DFT results

compound & space group & system & functional & remark & result \\
\hline
tetragonal Ga$_{5}$P$_{4}$Sb & I-4 & - & DFT-PBEsol & - & directional harmonic mean hole mass ⟨1/m$_{h}$*⟩⁻¹ 0.188 m0; shear modulus (VRH average) 47.66 GPa; polycrystalline Young's modulus (Hill) 118.3 GPa; C$_{11}$ 130.6 GPa; C$_{12}$ 44.21 GPa \\
hexagonal ScHfZr$_{6}$ & P-6m2 & substitutional W on the Zr site (site 1 of 2), 1 out of 18 & PET-OMat-S (machine-learned potential) & - & substitution energy 1.28 eV \\
monoclinic AgTl$_{2}$CrCl$_{6}$ & C2/m & (010) surface plane, 13.8 Å slab & HISS & - & IP 8.00 eV \\
tetragonal TiVS$_{4}$ & I4$_{1}$md & - & MS-PBEl & doubtful: it includes the strain energy of another functional's geometry & TiS$_{2}$–VS$_{2}$ mixing energy (P42/mnm endmembers as reference) 22.66 meV/atom \\
OsBr4 & Cmmm & Fe substituting for Os, 1 in 6 & hybrid DFT (HSE06) & - & calculated maximum gap around the Fermi energy 0.751 eV; calculated HOMO-LUMO energy gap ΔE$_{HL}$ 0.091 eV; cell spin magnetic moment 2 μB; maximum atom-resolved spin moment 3.839 μB \\
InTe-II & - & substitutional Se on the Te site, 1 out of 16 & DFT-PBEsol & - & density of electronic states g(E) within roughly 0.4 eV on either side of the Fermi level 0.432 states/eV per atom \\
monoclinic Y$_{6}$AuSe$_{5}$ & C2/m & (010) surface plane, 18.2 Å slab & DFT-PBEsol & - & E$_{surf}$ 1.03 J m⁻² \\
tetragonal Sr$_{3}$ScIn$_{12}$ & P4/mmm & neutral missing In atom (site 5 of 5), relative to the pure elements, supercell of 32 atoms & WC & doubtful: it includes the strain energy of another functional's geometry & ΔE$_{f}$ 1.02 eV \\
monoclinic Fe$_{7}$Ga$_{3}$ & C2/m & - & OFR2 & doubtful: it includes the strain energy of another functional's geometry & formation enthalpy -0.12 eV atom⁻¹ \\
trigonal LaAgCdP$_{2}$ & P3m1 & neutral Cd-on-La antisite defect, relative to the pure elements, supercell of 45 atoms & DFT (r2SCAN) & - & ΔE$_{f}$ 4.83 eV \\
Co3Ni4Cu & P2/m & neutral C interstitial, 32-atom cell, from the pure elements & r2SCAN+rVV10 & doubtful: it includes the strain energy of another functional's geometry & ΔE$_{f}$ 1.09 eV \\
AlB2-type TiB$_{2}$ & - & substitutional Li on the Ti site, 1 out of 8 & hybrid DFT (HSE06) & - & density of electronic states g(E) within roughly 0.4 eV on either side of the Fermi level 0.142 states/eV per atom \\
tetragonal RbKBrI & P4/mmm & (110) surface plane, 3.5 Å slab & HSE06+D3(BJ) & - & calculated lowest direct bandgap 4.942 eV \\
hexagonal Zr$_{3}$Ir$_{2}$RhAl$_{3}$ & P-62m & (10-10) surface plane, 18.3 Å slab & DFT-PBEsol & - & E$_{surf}$ 2.26 J m⁻² \\
orthorhombic InGa$_{7}$P$_{2}$As$_{6}$ & Cmm2 & substitutional Sb on the As site (site 3 of 3), 1 out of 12 & DFT (LDA) & - & calculated maximum gap around the Fermi energy 0.217 eV; calculated HOMO-LUMO energy gap ΔE$_{HL}$ 0.217 eV \\
orthorhombic YIrGe & Pnma & (010) surface plane, 8.5 Å slab & hybrid DFT (HSE06) & - & work function 3.66 eV \\
tetragonal NdPdSb$_{2}$ & P4/nmm & - & PBEsol+U & - & density of electronic states g(E) within roughly 0.4 eV on either side of the Fermi level 1.085 states/eV per atom; spin polarisation near the Fermi level 48.43 %; maximum atom-resolved spin moment 3.278 μB \\
rhombohedral Ti$_{2}$V$_{3}$Fe & R-3m & substitutional Nb on the Ti site, 12.5% Nb-doped & hybrid DFT (HSE06) & - & density of electronic states g(E) within roughly 0.4 eV on either side of the Fermi level 0.525 states/eV per atom \\
tetragonal TaPd & P4/nmm & (100) surface plane, 8.2 Å slab & MS1 & doubtful: it includes the strain energy of another functional's geometry & E$_{surf}$ 2.65 J m⁻² \\
cubic WMn$_{2}$Ga & Fm-3m & (110) surface plane, 6.2 Å slab & DFT (r2SCAN) & - & density of electronic states g(E) within roughly 0.2 eV on either side of the Fermi level 0.728 states/eV per atom; spin polarisation near the Fermi level 4.18 %; maximum atom-resolved spin moment 3.775 μB \\
trigonal AlSiCN & P3m1 & - & DFT (r2SCAN) & - & cell parameter a 3.089 angstrom; lattice parameter c 5.020 angstrom; volumetric mass density 3.245 g/cm^3; ⟨d$_{NN}$⟩ 1.846 angstrom; mean separation ⟨d⟩ between aluminum and its 4 closest neighbors 1.924 angstrom \\
monoclinic Zr$_{2}$TaSeS$_{4}$Te & Cm & - & r2SCAN+D3(BJ) & - & volumetric mass density 5.447 g/cm^3; ⟨d$_{NN}$⟩ 2.556 angstrom; cell parameter a 18.82 angstrom; cell length b 3.617 angstrom; lattice parameter c 6.252 angstrom; β angle of the conventional unit cell 90.61 ° \\
tetragonal Mg$_{5}$PdAg$_{4}$ & P4/mmm & (110) surface plane, 9.2 Å slab & hybrid DFT (HSE06) & doubtful: it includes the strain energy of another functional's geometry & E$_{surf}$ 0.96 J m⁻² \\
ZrTa3Ir4Si4 & Pm & neutral Ta vacancy (next to 6 Ir, 5 Si, 2 Ta and 2 Zr), 24-atom cell & r2SCAN+D3(BJ) & - & density of electronic states g(E) within roughly 0.4 eV on either side of the Fermi level 0.470 states/eV per atom \\